CdHgMgMnO4 (space group Cm)
functional: hybrid DFT (HSE06)
remark: not the ground state
magnetic moment per atom: 0.62 Bohr magnetons per atom

Gd2O2Se (space group P-3m1)
functional: RS-DDH
magnetic moment per atom: 2.80 Bohr magnetons per atom

BaCoSiO6 (space group P312)
functional: hybrid DFT (HSE06)
remark: not the ground state
magnetic moment per atom: 0.33 Bohr magnetons per atom

BaNiP2V (space group I-4m2), +1.6% biaxial strain in the (110) plane, other dimensions held
functional: vdW-DF-cx
magnetic moment per atom: 0.18 Bohr magnetons per atom

CuAl2-type FeGe2, at 6 GPa
functional: PBEsol+SOC
magnetic moment per atom: 0.36 Bohr magnetons per atom

AgAlNi2O4 (space group I-42m), +2.4% biaxial strain in the (110) plane
functional: BEEF-vdW
magnetic moment per atom: 0.50 Bohr magnetons per atom

Sc2CoAg (space group P4/mmm), at 6 GPa
functional: MS-PBEl
magnetic moment per atom: 0.18 Bohr magnetons per atom

Co3GaMg2 (space group R-3m), +2% biaxial strain in the (0001) plane, other dimensions held
functional: hybrid DFT (HSE06)
magnetic moment per atom: 0.98 Bohr magnetons per atom

FeNiPt (space group I4mm)
functional: PBEsol+SOC
magnetic moment per atom: 1.22 Bohr magnetons per atom

CuGa5O8 (space group F-43m)
functional: hybrid DFT (HSE06)
magnetic moment per atom: 0.00 Bohr magnetons per atom

B2 CoZr
functional: optB86b-vdW
remark: not the ground state
magnetic moment per atom: 0.22 Bohr magnetons per atom

Mn3Nb2Ti (space group P4/mmm), +1% uniaxial strain along [100]
functional: AM05
magnetic moment per atom: 0.07 Bohr magnetons per atom

S3SeVW (space group P3m1), +1.5% biaxial strain in the (0001) plane
functional: r2SCAN-L
magnetic moment per atom: 0.15 Bohr magnetons per atom

Au2Ti (space group I4/mmm), -1.2% biaxial strain in the (100) plane
functional: DFT (LDA)
magnetic moment per atom: 0.06 Bohr magnetons per atom

B2 MnNi (space group Pm-3m), +3% uniaxial strain along [001]
functional: r2SCAN+SOC
magnetic moment per atom: 2.37 Bohr magnetons per atom

CuMn3N (space group P-4m2)
functional: hybrid DFT (HSE06)
magnetic moment per atom: 0.00 Bohr magnetons per atom

FeO3V (space group R3c)
functional: HSE03
magnetic moment per atom: 1.40 Bohr magnetons per atom
measured: FeO3V (phase not stated): saturation moment per atom = 0.03 μB (4.2 K, at 11 kG, weak net moment, vibrating coil magnetometer)

MnRu2Bi (space group Fm-3m), on the lattice of MnRu2Sb
functional: DFT (PBEsol)
magnetic moment per atom: 1.01 Bohr magnetons per atom

Ir2O8TaV (space group Immm)
functional: r2SCAN+rVV10
magnetic moment per atom: 0.04 Bohr magnetons per atom

AuCo2Cu (space group P4/mmm)
functional: DFT (r2SCAN)
magnetic moment per atom: 0.96 Bohr magnetons per atom

EuOH (space group R-3m), -1.5% biaxial strain in the (0001) plane
functional: hybrid DFT (HSE06)
magnetic moment per atom: 2.00 Bohr magnetons per atom

MnTe (space group Cmc21)
functional: optB88-vdW+U+SOC
magnetic moment per atom: 0.00 Bohr magnetons per atom

FeMn (space group Cmmm)
functional: DFT (PBEsol)
remark: doubtful
magnetic moment per atom: 0.00 Bohr magnetons per atom

L12 Ni3Pt, +1% biaxial strain in the (001) plane
functional: WC
magnetic moment per atom: 0.60 Bohr magnetons per atom
measured: unstrained Ni3Pt (Cu3Au type, Pm-3m): saturation moment per atom = 0.415 μB (0 K, ordered state)

MoTe4V (space group P-6m2), -1.5% uniaxial strain along [1-100]
functional: rVV10
magnetic moment per atom: 0.16 Bohr magnetons per atom

Ag2FeSiS4 (space group Fmm2)
functional: DFT (PBEsol)
magnetic moment per atom: 0.00 Bohr magnetons per atom

GdYIr3Ga (space group R3m), at 8 GPa
functional: r2SCAN+SOC
magnetic moment per atom: 1.18 Bohr magnetons per atom

Ga2NiRh3 (space group Cmmm)
functional: HISS
magnetic moment per atom: 0.32 Bohr magnetons per atom

As2Cr3O2Sr2 (space group I-4m2), -3% biaxial strain in the (001) plane
functional: hybrid DFT (HSE06)
magnetic moment per atom: 0.40 Bohr magnetons per atom

Cr2MoPt3Rh6 (space group C2/m)
functional: DFT (PBEsol)
magnetic moment per atom: 0.35 Bohr magnetons per atom

Rh2Cu3 (space group I4/mmm), at 8 GPa
functional: HISS
remark: doubtful: it relaxed to a cell whose proportions differ from the given one's by over 8%
magnetic moment per atom: 0.49 Bohr magnetons per atom

F3Mn (space group Pm-3m)
functional: TM
magnetic moment per atom: 1.00 Bohr magnetons per atom